Calculated properties

formula	system	method	remark	elastic constant C<sub>44</sub> [GPa]	elastic constant C<sub>55</sub> [GPa]	elastic constant C<sub>66</sub> [GPa]
HfO<sub>2</sub>:Co (Pca2₁, 3.12% cation-site substitution, 1.56% of O sites vacant for charge balance)	zero stress, single Hf<sub>31</sub>CoO<sub>63</sub> SQS, single domain, axis 1 ∥ long axis, axis 3 ∥ P (fluorite reference)	HSE06 hybrid DFT	not checked against measurements	92	82	124
titanium-doped Hf<sub>0.5</sub>Zr<sub>0.5</sub>O<sub>2</sub> in the polar Pca2_1 phase, Ti on 6.25% of cation sites	single-domain (001) epitaxial film at -1% in-plane biaxial strain, single Hf<sub>15</sub>Zr<sub>15</sub>Ti<sub>2</sub>O<sub>64</sub> SQS, 1 ∥ long axis, 3 ∥ polarization defined relative to the fluorite phase	r2SCAN+rVV10	not checked against measurements	93	96	141
Hf<sub>0.5</sub>Zr<sub>0.5</sub>O<sub>2</sub>:Gd (Pca2₁, 18.8% cation-site substitution, 4.69% of O sites vacant for charge balance)	zero stress, single Hf<sub>13</sub>Zr<sub>13</sub>Gd<sub>6</sub>O<sub>61</sub> SQS, single domain, axis 1 ∥ long axis, axis 3 ∥ P (fluorite reference)	r2SCAN meta-GGA	not checked against measurements; the polar phase is strongly distorted; a more distorted form of the stress-free polar phase is lower	60	64	78
polar orthorhombic (Pca21) Hf0.5Zr0.5O2 with La on 12.5% of the cation sites and W on 6.25% of the cation sites	stress-free, one quasi-random Hf13Zr13La4W2O64 cell, single domain, axis 1 the long one and 3 along the polarization as counted from fluorite	r2SCAN+rVV10	not checked against measurements	71	60	94
Hf<sub>0.5</sub>Zr<sub>0.5</sub>O<sub>2</sub>:Y (Pca2₁, 6.25% cation-site substitution, 1.56% of O sites vacant for charge balance)	single-domain (111) epitaxial film at -1% in-plane biaxial strain, single Hf<sub>15</sub>Zr<sub>15</sub>Y<sub>2</sub>O<sub>63</sub> SQS, 1 ∥ long axis, 3 ∥ polarization defined relative to the fluorite phase	r2SCAN+rVV10	not checked against measurements	88	87	123
polar orthorhombic (Pca21) Hf0.5Zr0.5O2 with Sb on 12.5% of the cation sites and compensating vacancies on 3.12% of the O sites	stress-free, one quasi-random Hf14Zr14Sb4O62 cell, single domain, axis 1 the long one and 3 along the polarization as counted from fluorite	HSE06 hybrid DFT	not checked against measurements	75	38	89
polar orthorhombic (Pca2_1) Hf<sub>0.5</sub>Zr<sub>0.5</sub>O<sub>2</sub>, Al on 6.25% of cation sites, compensating O vacancies on 1.56% of O sites, uncompensated O vacancies on 1.56% of O sites	zero stress, single Hf<sub>15</sub>Zr<sub>15</sub>Al<sub>2</sub>O<sub>62</sub> SQS, single domain, axis 1 ∥ long axis, axis 3 ∥ P (fluorite reference)	GGA-PBEsol	not checked against measurements	67	61	104
polar orthorhombic (Pca21) Hf0.5Zr0.5O2 with Al on 6.25% of the cation sites and Ta on 6.25% of the cation sites	(001) film at -2% biaxial strain, one quasi-random Hf14Zr14Al2Ta2O64 cell, single domain, axis 1 the long one and 3 along the polarization as counted from fluorite	GGA-PBEsol	not checked against measurements	84	88	106